Calculated properties

r2SCAN meta-GGA run on amorphous In-Ga-Zn-O (In:Ga:Zn = 3:1:1), O atom (bonded to 2 In and 1 Ga; 1.76 Å from the defect) at interstitial H (charge -1; as a hydroxyl; nearest metals Zn at 2.6 Å, In at 2.9 Å, In at 2.9 Å, Ga at 3.0 Å and In at 3.1 Å) (remark: such values missed their lab check; a learned potential made the glass; it may ionize in a larger cell; metals trap two of the electrons, and in HSE06 such forms are almost never as stable as charge +1) finished: quadrupole coupling C_Q of ¹⁷O = 3.32 MHz, field-gradient asymmetry η = 0.56
BEEF-vdW on rescaled rev-vdW-DF2 geometries run on Si-terminated C49-TiSi2(021) surface with one Si atom 5.4 Å below it replaced by Ta, lattice constants in the order a < c < b (remark: the same calculation in rev-vdW-DF2 missed its lab check on pure metals; the real surface would probably be partly covered by its own adatoms) finished: substitution energy (Ta taken from solid Ta, Si returned to solid Si) = 1.44 eV
LAK on r2SCAN geometries run on non-crystalline Ga-Zn oxide of metal composition Ga:Zn = 1:2, Zn atom (bonded to 4 O; 3.45 Å from the defect) at interstitial H (charge +1; as a hydroxyl; nearest metals Zn at 2.4 Å, Zn at 2.4 Å, Zn at 2.4 Å, Ga at 2.6 Å and Zn at 2.8 Å) (remark: such values missed their lab check; a learned potential made the glass; includes a lasting rearrangement of the glass; the sign means little, as η is near 1) finished: quadrupole coupling C_Q of ⁶⁷Zn = 11.1 MHz
HSE06 hybrid DFT run on hexagonal lanthanum sesquioxide [P-3m1, No. 164], Hf(La)–O(i) center, charge 0, spin 1/2, about Cs symmetry, nucleus: La with 8 O at 2.38 to 2.97 Å, 2.97 Å from the atom with the most spin, mean of 2 alike (remark: this charge is never the stable one; the isotropic part lacks core polarization) finished: principal ¹³⁹La hyperfine value (smallest in size) = -17.2 MHz, principal ¹³⁹La hyperfine value (middle in size) = -18.0 MHz, principal ¹³⁹La hyperfine value (largest in size) = -21.6 MHz
r2SCAN ΔSCF on r2SCAN+rVV10 geometries run on bare 4H-polytype SiC(11-20), C atom (bonded to 3 H and O) of intact adsorbed MeOH, 0.93 nm⁻² coverage (remark: not checked against measurements; at best metastable, as a reacted form is lower; less sure, as electrons probably drifted into a level that the hole pulls down) finished: core-level C 1s binding-energy shift (relative to C bonded to 3 H and O in gaseous MeOH) = -0.30 eV, final-state (screening) part of the C 1s shift (relative to C bonded to 3 H and O in gaseous MeOH) = -1.91 eV
LAK ΔSCF on r2SCAN geometries run on amorphous Ga-Zn oxide (Ga:Zn = 1:5), O atom (of a hydroxyl; neighbours Ga at 1.84 Å (which has 4 O), Zn at 2.03 Å (4 O); H at 0.987 Å; 0.99 Å from the defect) at interstitial H (charge +1; as a hydroxyl; nearest metals Zn at 2.3 Å, Zn at 2.4 Å, Zn at 2.4 Å, Ga at 2.6 Å and Zn at 3.1 Å) (remark: a learned potential made the glass; includes a lasting rearrangement of the glass; without the cell's charged background, about 0.2 eV higher per unit of positive charge) finished: core-level O 1s binding-energy shift (relative to its element's mean in the defect-free film) = 1.30 eV
r2SCAN+rVV10 run on Q³ α-cristobalite SiO2(101) surface (4.9 SiOH nm⁻²), band of the O-H stretch of OH bonded to Hf and Si (one mode per cell) at the reacting site before the step O-Hf(OMe)3* + H2O → O-Hf(OH)(OMe)2* + MeOH (earlier: Hf(OMe)4 monomer binds at O-H and loses OMe as MeOH), 1.6 nm² surface cell (remark: not checked against measurements) finished: infrared intensity (per cell, field normal to the surface) = 14 km/mol
r2SCAN-D4//ωB97X-D3(BJ) run on abstraction reaction VOCl3 + CH3 → VOCl2 + CH3Cl in the gas phase (remark: the same calculation in ωB97M-V missed its lab check on transition metals' reaction enthalpies) finished: reaction enthalpy at 298 K = 17.6 kJ/mol
r2SCAN+rVV10 run on single-layer In2Te3 with an α-In2Se3-type structure, polar starting point (bottom metal in tetrahedra, top metal in octahedra), relaxed (remark: not checked against measurements) finished: valence band maximum relative to the vacuum above (at 0.29 of the way from Γ to M) = -5.798 eV, conduction band minimum relative to the vacuum above (at M) = -4.786 eV
RPBE//r2SCAN+rVV10 run on fluorinated (110) surface of rutile SnO2 bearing 9.3 F atoms per nm², reaction Sn(Me2amd)3* + F* → Sn vacancy + SnF(Me2amd)3(g) (Me2amd = N,N'-dimethylacetamidinate) at a top Sn atom (originally bonded to 5 O and 1 F), 1.29 nm² supercell (remark: not checked against measurements; a state may be metastable; crowded by its periodic images; sensitive to the slab's thickness) finished: desorption energy of the etch product = -1.09 eV
LAK on r2SCAN geometries run on non-crystalline In-Zn oxide of metal composition In:Zn = 5:1, O atom (bonded to 3 In; 3.37 Å from the defect) at interstitial H (charge -1; as a hydroxyl; nearest metals Zn at 2.4 Å, In at 2.6 Å, In at 2.6 Å, In at 2.7 Å and In at 2.9 Å) (remark: such values missed their lab check; a learned potential made the glass; metals trap two of the electrons, and in HSE06 such forms are almost never as stable as charge +1; includes a lasting rearrangement of the glass) finished: quadrupole coupling C_Q of ¹⁷O = 3.16 MHz
DFT (PBEsol) run on Au/Pt(111) (single adatom, B step, triangular microfacet) finished: energy at the step's foot relative to the terrace = -0.717 eV
BEEF-vdW on rev-vdW-DF2 geometries run on clean Cu(110), ordered monolayer of the amine C6H7N (R-NH2 → RNH2*, R = phenyl) (remark: this kind of calculation missed its lab check) finished: packing density with the lowest energy per molecule (out of 3.19, 3.72 and 4.46) = 3.19 molecules/nm²
ωB97M-V/SMD//B3LYP-D4 run on aqueous cleavage of the Si-O bond of SiF3-OAl(OH)3⁻ (a cluster model of a silicate of Al) by water (helped by H3PO4), extra explicit waters: 3, etchant: 1 M, mechanism: associative (remark: this method missed its lab check; the vibrations don't confirm a saddle; the metal has fewer neighbors than in many solids, so may react far more easily than its film; the metal may hold too few waters; forms with a further bridge, which can be much lower, were left out) finished: gas-phase electronic part of the Gibbs energy barrier at 25 °C = -46.3 kJ/mol, continuum solvation part of the Gibbs energy barrier at 25 °C = 84.7 kJ/mol, zero-point part of the Gibbs energy barrier at 25 °C = -2.8 kJ/mol, thermal enthalpy part of the Gibbs energy barrier at 25 °C = -1.7 kJ/mol, entropic (-TΔS) part of the Gibbs energy barrier at 25 °C = 3.1 kJ/mol
r2SCAN+rVV10 run on a-HfO2 surface at a coverage of 6.7 OH/nm², gain peak (mostly the O-H stretch of OH bonded to two Hf; the lower in wavenumber of 2 such) in the infrared difference spectrum (after less before, reacting groups only, field normal to the surface, 20 cm-1 line width) of the step O-HfCl3* + H2O → O-HfCl2(OH)* + HCl (earlier: HfCl4 binds at O-H and loses Cl as HCl), 1.2 nm² surface cell (remark: such values missed their lab check in r2SCAN+rVV10; one small patch, and a learned potential made the glass; the product may have lower forms) finished: harmonic wavenumber = 3711 cm-1
r2SCAN meta-GGA run on polar orthorhombic Hf0.5Zr0.5O2 with Ce substituting for 12.5% of the cations, (001)-oriented film at 0% epitaxial strain, biaxial, one Hf14Zr14Ce4O64 special quasirandom structure, uniform switching in which polar layers become spacers and vice versa (remark: not checked against measurements) finished: switching barrier = 42.0 meV per formula unit, energy of the reversed state relative to the start, with the dopants left in place = 5.1 meV per formula unit, spontaneous polarization (half the charge switched along c) = 46.0 μC/cm²
HSE06+D3(BJ) run on W vacancy near the amorphous HfO2/monolayer WSe2 interface, 3.2 Å into the monolayer WSe2 from interface 2, at a site bonded to 6 Se, Fermi level at the VBM of monolayer WSe2, against bcc W (remark: one site in one model; a broken-symmetry spin state; a hybrid's energy for a metal is a doubtful reference; not checked against measurements) finished: formation energy (charge -2) = 6.88 eV
harmonic transition-state theory on RPBE//rev-vdW-DF2 run on reaction Al(acac)Cl2* → Al(acac)Cl* + Cl* on Al/Cu-terminated θ-CuAl2(101), acac: acetylacetonate (remark: no saddle, as the path falls straight to the products) finished: log10 of the backward rate constant in s⁻¹ (300 °C, per site at unit coverages) = 7.9, log10 of the reaction probability per collision from the gas (300 °C) = -13.3
r2SCAN ΔSCF on r2SCAN+rVV10 geometries run on hydroxylated (-111) surface of monoclinic ZrO2 with 4.5 bridging OH groups per nm², surface Zr atom (bonded to 6 O, and to N of the adsorbate; 1.1 Å below the adsorbate-free surface's top heavy atom) beside the adsorbed product of the step O-H* + Ta(NtBu)(NEt2)3 → O-Ta(NtBu)(NEt2)2* + HNEt2, 0.75 nm⁻² coverage (remark: its lab check passed, but had no case like this; its calibration, in a metal, may not carry over; the product may have lower forms; less sure for a transition metal in a compound) finished: core-level Zr 3d5/2 binding energy (from the vacuum level of the adsorbate-free surface, calibrated to one measured line) = 186.10 eV
r2SCAN meta-GGA run on O vacancy near the interface of Al2O3 on SiO2 on Si(001), interface 4 (bottom Si(001) face against a-SiO2), d = 1.4 Å into the SiO2, site bonded to 2 Si atoms (remark: one site in one model; the same calculation in HSE06 missed its lab check) finished: effective correlation energy U (charge 0) = 1.93 eV
HSE06 ΔSCF run on Hf0.5Zr0.5O2/SiO2 on Si(001), Zr atom (bonded to 6 O at 1.96 to 2.17 Å; 2.6 Å from the defect's centre; 0.2 Å into the amorphous SiO2 from the SiO2/Hf0.5Zr0.5O2 interface nearest the channel's lower face) at an O vacancy (charge 0; 0.8 Å into the amorphous SiO2 from the SiO2/Hf0.5Zr0.5O2 interface nearest the channel's lower face) in a stack (remark: atoms' shifts narrowly missed their lab check; one small model of the interface; atoms move off their sites; a final state kept from drawing electrons into an empty level; includes this model's interface dipole) finished: core-level Zr 3d binding-energy shift (relative to the mean line inside the amorphous Hf0.5Zr0.5O2 without the defect) = 0.04 eV
transition-state theory on RPBE with r2SCAN+rVV10's prefactor run on a single Au adatom on Ir(111) under 3% of biaxial compression (remark: not checked against measurements; only a scale, as the barrier is under 3 kT) finished: rate per path of hopping in the easiest direction (250 °C) = 8.9e+10 s⁻¹, rate per path of hopping in the easiest direction (400 °C) = 1.6e+11 s⁻¹
r2SCAN-D4//ωB97X-D3(BJ) run on gas-phase conversion of WO(CH3O)2F2 to WO(CH3O)3F via protonolysis by CH3OH with release of HF (remark: the same calculation in ωB97M-V missed its lab check on activation energies; the saddle lies below the separated products) finished: activation enthalpy at 298 K (from separated reactants, singlet path) = -20.7 kJ/mol
HSE06 hybrid DFT run on Ga vacancy decorated with H near the interface of an Al2O3 overlayer on GaN(0001), depth 0.8 Å in the GaN, Ga-polar (0001) face against Al2O3, interface 1 (remark: one site in one model; a broken-symmetry spin state; not checked against measurements) finished: binding energy (positive if bound) relative to a free H atom (charge 0 before and after) = 4.90 eV